Computed values

Q: What does r²SCAN+rVV10 give for Fm-3m strontium oxide (100)/Pnma Ba3GeO(010)?
A: The W_sep is 0.728 J/m², the shortest nearest-neighbour distance across the interface is 2.40 angstrom and the interface dipole potential step ΔV is -0.546 eV.

Q: What does r²SCAN with HSE06 band edges give for an aluminum/cadmium selenide (000-1) stack (remark: this method failed a lab check: a barrier's change between two contacts on one III–V crystal; this method failed a lab check: a barrier's change between two nitrides or other such compounds on Si or Ge)?
A: The n-type Schottky barrier height is -0.348 eV and the p-type Schottky barrier height is 1.76 eV.
Experiment gives Al on CdSe a Schottky barrier for electrons of 0.98 eV (evaporated film, capacitance measurements).

Q: What does r²SCAN+rVV10 with HSE06 band edges give for the P4_12_12 Ti5Si4(001)/Fm-3m magnesium oxide (100) interface (remark: this method failed a lab check: a barrier's change between two metals on one substrate)?
A: The n-type Schottky barrier height is 2.61 eV and the p-type Schottky barrier height is 4.08 eV.

Q: What does DFT-r2SCAN give for titanium(IV) oxide(B)?
A: The elastic shear modulus is 67 GPa and the E-modulus is 182 GPa.
In experiments on TiO2 (rutile, P42/mnm), the shear modulus is 108.1 GPa. In experiments on TiO2 (tetragonal), the Young's modulus is 280 GPa.

Q: What does r²SCAN+rVV10 give for Pnma strontium hydride (100)/F-43m zinc sulfide (110)?
A: The W_sep is 1.03 J/m², the shortest nearest-neighbour distance across the interface is 1.62 angstrom and the interface dipole potential step ΔV is -1.59 eV.

Task: estimate the r²SCAN+rVV10 result for cubic Al2Zr6O (Fm-3m) (partner: Mg(0001)).
Answer: Wad on Mg(0001) (r²SCAN+rVV10) 2.50 J/m² and r2SCAN+rVV10 wetting ratio with Mg(0001) 1.77

Task: estimate the r²SCAN+rVV10 with HSE06 band edges result for the P-31m lithium hexafluorozirconate (10-10)/P3_221 silica(01-11) interface.
Answer: VBO (film − the substrate) -1.44 eV and CBO (film − the substrate) -0.324 eV

Q: What does r²SCAN+rVV10 give for R-3m HgIn(11-20)/F-43m boron phosphide (110), lattice match 2?
A: The shortest nearest-neighbour distance across the interface is 2.29 angstrom and the interface dipole potential step ΔV is -1.49 eV.

Task: estimate the r²SCAN+rVV10 result for Fm-3m sodium fluoride (100)/P4/nmm tungsten trioxide (001).
Answer: W_sep 0.139 J/m², shortest nearest-neighbour distance across the interface 2.70 angstrom and interface dipole potential step ΔV 0.132 eV

Task: estimate the r²SCAN+rVV10 result for P4_2/mnm tin dioxide (101)/P6_3/mmc tungsten diselenide (0001).
Answer: W_sep 0.480 J/m², shortest nearest-neighbour distance across the interface 2.88 angstrom and interface dipole potential step ΔV 0.817 eV

Task: estimate the r²SCAN+rVV10 result for C2/c Pd5B2(201)/P4_12_12 tellurium dioxide (101).
Answer: shortest nearest-neighbour distance across the interface 1.31 angstrom and interface dipole potential step ΔV -0.0220 eV

Q: What does r²SCAN+rVV10 with HSE06 band edges give for the R-3 bismuth triiodide (0001)/P-3m1 BaMg2P2(0001) interface?
A: The VBO (film − the substrate) is -2.41 eV and the CBO (film − the substrate) is -2.16 eV.

Task: estimate the r²SCAN+rVV10 result for I4/mmm titanium trialuminide (112)/P6_3mc gallium nitride (11-20) (remark: this method failed a lab check: work of separation).
Answer: W_sep 2.68 J/m²

Task: estimate the r²SCAN+rVV10 with HSE06 band edges result for Fm-3m Co2FeAl(111) on P-3m1 BaMg2Sb2(0001) (remark: this method failed a lab check: a barrier's change between two metals on one substrate).
Answer: n-type Schottky barrier height 0.332 eV and p-type Schottky barrier height 0.834 eV

Task: estimate the r²SCAN+rVV10 result for F-43m zinc selenide (110)/Fm-3m calcium oxide (100).
Answer: W_sep 0.440 J/m², shortest nearest-neighbour distance across the interface 1.96 angstrom and interface dipole potential step ΔV 1.51 eV

Task: estimate the r²SCAN+rVV10 with HSE06 band edges result for 1L arsenene/niobium diselenide (remark: this method failed a lab check: a barrier's change between two contacts, against spectra).
Answer: n-type Schottky barrier height 1.65 eV and p-type Schottky barrier height 0.457 eV

Q: What does HSE06 with r²SCAN's spin-orbit shift give for a HfSSe/W0.5Mo0.5Te2 van der Waals heterostructure (remark: unreliable, as it has next to no gap)?
A: The calculated bandgap of the bottom layer is 1.29 eV and the calculated bandgap of the top layer is 1.41 eV.

Task: estimate the r²SCAN+rVV10 result for P6_3mc beryllium oxide (0001)A/P4_2/mnm magnesium fluoride (101), lattice match 4.
Answer: W_sep 1.77 J/m², shortest nearest-neighbour distance across the interface 1.53 angstrom and interface dipole potential step ΔV 0.959 eV

Task: estimate the r²SCAN+rVV10 with HSE06 band edges result for the R-3m RbLaSe2(10-14)/R-3m RbNdSe2(10-14) interface (remark: 4f levels left out).
Answer: VBO (film − the substrate) -0.193 eV and CBO (film − the substrate) 0.169 eV

Task: estimate the DFT-r2SCAN result for monoclinic PaLiN2 (P2/m).
Answer: mass density 7.43 g/cm³, energy above the convex hull of competing phases 152 meV/atom and atomization energy per atom 5.81 eV/atom

Task: estimate the r²SCAN+rVV10 with HSE06 band edges result for the Fm-3m barium sulfide (100)/Fm-3m zirconia(111) interface.
Answer: VBO (film − the substrate) 1.58 eV and CBO (film − the substrate) -0.346 eV

Q: What does HSE06 with spin-orbit coupling where it matters, over all directions give for orthorhombic ordered In0.5Al0.5N (Pna2_1)?
A: The me* is 0.24 m₀.

Task: estimate the r²SCAN+rVV10 result for 1L platinum disulfide/Nb2CS2.
Answer: unrelaxed work of adhesion 0.282 J/m², interlayer distance 3.24 angstrom, work function Φ of the contact 5.95 eV and vacuum level shift on adding the 2D layer -0.145 eV

Task: estimate the r²SCAN+rVV10 result for a chromium(110)/magnesium orthosilicate (100) stack.
Answer: interfacial distance 2.11 angstrom

Q: What does r²SCAN+rVV10 with HSE06 band edges give for the Pmc2_1 ScAlN2(100) [wurtzite (11-20)]/R-3m LaCuO2(01-12) interface?
A: The VBO (film − the substrate) is -0.0395 eV and the CBO (film − the substrate) is 0.354 eV.

Q: What does r²SCAN+rVV10 with HSE06 band edges give for the R-3m NaTlO2(10-14)/P3_221 silica(10-11) interface, lattice match 2?
A: The VBO (film − the substrate) is 1.09 eV and the CBO (film − the substrate) is -4.94 eV.

Q: What does r²SCAN+rVV10 with HSE06 band edges give for the Fm-3m xenon(111)/Fm-3m magnesium stannide (111) interface?
A: The VBO (film − the substrate) is -5.02 eV and the CBO (film − the substrate) is 1.90 eV.

Q: What does r²SCAN+rVV10 give for Fm-3m Co2FeAl(110) on Pnma CaZrO3(100)?
A: The shortest nearest-neighbour distance across the interface is 1.93 angstrom and the interface dipole potential step ΔV is 1.33 eV.

Task: estimate the r²SCAN+rVV10 with HSE06 band edges result for the Fm-3m strontium oxide (100)/F-43m silicon carbide (110) interface.
Answer: VBO (film − the substrate) -0.221 eV and CBO (film − the substrate) 2.33 eV

Q: What does a dielectric-dependent hybrid + spin-orbit coupling give for PbTiO3/CaHf0.25Sn0.75O3 on GdScO3(001) (remark: this method failed a lab check: barrier for electrons)?
A: The CBO (second layer − the first layer) is 1.44 eV.

Q: What does r²SCAN+rVV10 give for Fm-3m sodium chloride (110)/Immm CsS(011)?
A: The W_sep is 0.390 J/m², the shortest nearest-neighbour distance across the interface is 2.90 angstrom and the interface dipole potential step ΔV is 1.45 eV.

Task: estimate the r²SCAN+rVV10 with HSE06 band edges result for the Pnma gadolinium scandate (110)/P6_3/mmc tungsten diselenide (0001) interface (remark: 4f levels left out).
Answer: VBO (film − the substrate) -1.17 eV and CBO (film − the substrate) 3.69 eV